Simulation summary

Ni5Zr3Te6 (Cm)
functional: r2SCAN+rVV10
density: 7.19 g/cm³
cohesive energy: 4.74 eV/atom
states at Fermi level: 0.235 per eV per atom

MgCd2S3 (Cmc21)
functional: r2SCAN+rVV10
density: 3.96 g/cm³
energy above competing phases: 17 meV/atom
cohesive energy: 3.36 eV/atom